{"compound": "clean copper (111) surface", "system": "reaction MoO2(acac)2 → MoO2(acac)* + acac* (MoO2(acac)2 = bis(acetylacetonato)dioxomolybdenum), surface cell area 1.48 nm²", "method": "RPBE//r²SCAN+rVV10", "remark": "r2SCAN+rVV10 missed its lab check on barriers; a higher saddle may lie on the way; crowded by its periodic images; the saddle may be that of another motion", "E_TS − E_IS, with the adsorbed state as initial state (IS) [eV]": 1.88, "transition-state level, with the zero of energy at the separated reactants [eV]": 2.71}
{"compound": "amorphous SiO2 with 4.1 OH/nm²", "system": "MoO2Cl2 adsorbed on a full inhibitor layer of (dimethylamino)dimethyl(octyl)silane (bound by SiMe2(nOct)(NMe2) + H* → SiC10H23* + C2H7N; 2.8 per nm²), less one molecule per cell,, surface cell area 1.45 nm²", "method": "HSE06-D3(BJ)//r²SCAN+rVV10", "remark": "not checked against measurements; one patch of a glass that a learned potential made; the reference layer relaxed to a lower form; the slab has a lower form", "energy of molecular adsorption, with negative values meaning bound [eV]": -0.77}
{"compound": "amorphous HfO2 with 6.7 OH/nm²", "system": "reaction O-H* + CoCp(CO)2 → O-Co(CO)2* + CpH (CoCp(CO)2 = dicarbonyl(cyclopentadienyl)cobalt), 1.19 nm² surface unit cell, gas-phase pressure of 10 Pa", "method": "transition-state theory on HSE06-D3(BJ)//r²SCAN+rVV10", "remark": "r2SCAN+rVV10 missed its lab check on sticking probabilities; one patch of a glass that a learned potential made; other bonds change too; the saddle may be that of another motion; with estimated vibrations", "log10 of the net rate per site in s⁻¹ at 150 °C, ignoring competing reactions": -13.3, "log10 of the net rate per site in s⁻¹ at 250 °C, ignoring competing reactions": -10.9, "log10 of the net rate per site in s⁻¹ at 350 °C, ignoring competing reactions": -9.2, "log10 of the net rate per site in s⁻¹ at 450 °C, ignoring competing reactions": -8.0}
{"compound": "clean ruthenium (0001) surface", "system": "reaction Ru(acac)3 → Ru(acac)2* + acac* (Ru(acac)3 = tris(acetylacetonato)ruthenium) at a full inhibitor layer of bis(dimethylamino)dimethylsilane (bound by SiMe2(NMe2)2 → SiC6H17N2* + ½ H2; 1.9 per nm²), less one molecule per cell,, surface cell area 1.57 nm²", "method": "r²SCAN+rVV10", "remark": "not checked against measurements; the top may be a constrained point on the way into the layer", "transition-state level, with the zero of energy at the separated reactants [eV]": -0.09, "ΔE_TS, inhibited minus uninhibited surface, each at its best site [eV]": 3.91}
{"compound": "clean tungsten (110) surface", "system": "MoCl5 adsorbed on a full inhibitor layer of butylsilane (bound by SiH3(nBu) → SiC4H11* + ½ H2; 4.7 per nm²), surface cell area 1.48 nm²", "method": "optB88-vdW//r²SCAN+rVV10", "remark": "not checked against measurements; the adsorbed precursor is ionized, so this holds only at about one per cell", "energy of molecular adsorption, with negative values meaning bound [eV]": -1.36}
{"compound": "disordered RuO2 layer on Ru(0001), with 3.8 OH per nm² (a model of ruthenium's native oxide), carrying the product of O-H* + MoOF4 → O-MoOF3* + HF", "system": "reaction MoOF3* + H2 → MoHF3(OH)*, 1.57 nm² surface unit cell, gas-phase pressure of 10 Pa", "method": "transition-state theory on rev-vdW-DF2//r²SCAN+rVV10", "remark": "not checked against measurements; its electronic state is in doubt; one patch of a glass that a learned potential made; the product can fall back, so it assumes a further step that takes 1 s; with estimated vibrations", "log10 of the net rate per site in s⁻¹ at 150 °C, ignoring competing reactions": -24.5, "log10 of the net rate per site in s⁻¹ at 250 °C, ignoring competing reactions": -22.1, "log10 of the net rate per site in s⁻¹ at 350 °C, ignoring competing reactions": -20.4, "log10 of the net rate per site in s⁻¹ at 450 °C, ignoring competing reactions": -19.2}
{"compound": "bare TiN(100) surface", "system": "reaction WCl5 → WCl4* + Cl* at a full inhibitor layer of butanethiol (bound by BuSH → C4H9S* + ½ H2; 5.6 per nm²), 1.78 nm² surface unit cell, gas-phase pressure of 10 Pa", "method": "transition-state theory on rev-vdW-DF2//r²SCAN+rVV10", "remark": "not checked against measurements; from a constrained structure, not a true saddle; the inhibitors move aside, over an unknown barrier; the reference layer relaxed to a lower form; the top is only an upper limit; the top may be a constrained point on the way into the layer; with estimated vibrations", "log k (base 10, k in s⁻¹) for the surface reaction from the adsorbed state at 400 °C": -9.7}
{"compound": "amorphous Al2O3 with 7.2 OH/nm²", "system": "H2 adsorbed on a full inhibitor layer of butanoic acid (bound by nPrCOOH + OH* → C4H7O2* + H2O; 4.5 per nm²), surface cell area 1.11 nm²", "method": "ωB97M-V//r²SCAN+rVV10", "remark": "r2SCAN+rVV10 missed its lab check on layers' densities and losses; one patch of a glass that a learned potential made; the reference surface relaxed to a lower form; the slab has a lower form", "energy of molecular adsorption, with negative values meaning bound [eV]": -0.10}
{"compound": "amorphous MoO3 with 4.1 OH per nm² (a model of molybdenum's native oxide), carrying the product of Ru(cymene)(chd) → Ru(cymene)* + chd", "system": "reaction Ru(cymene)* + H2 → Ru(H2)* + cymene, surface cell area 1.46 nm²", "method": "optB88-vdW//r²SCAN+rVV10", "remark": "not checked against measurements; a structure isn't fully relaxed; its electronic state is in doubt; one patch of a glass that a learned potential made; the precursor's own reaction is doubtful", "overall reaction energy, separated reactants to separated products [eV]": 1.60}
{"compound": "clean C54-TiSi2(001)", "system": "reaction Hf(NMe2)4 → C8H23HfN4* + H* (by C-H scission; Hf(NMe2)4 = tetrakis(dimethylamido)hafnium) at a full inhibitor layer of bis(dimethylamino)dimethylsilane (bound by SiMe2(NMe2)2 → SiC4H12N* + C2H6N*; 1.3 per nm²), 1.57 nm² surface unit cell, gas-phase pressure of 10 Pa", "method": "transition-state theory on optB88-vdW//r²SCAN+rVV10", "remark": "not checked against measurements; a product has no bond to the surface, and might desorb; assumes that the H is carried off; the slab has a lower form; with estimated vibrations", "log10 of the net rate per site in s⁻¹ at 150 °C, ignoring competing reactions": -14.6, "log10 of the net rate per site in s⁻¹ at 250 °C, ignoring competing reactions": -13.2, "log10 of the net rate per site in s⁻¹ at 350 °C, ignoring competing reactions": -12.3}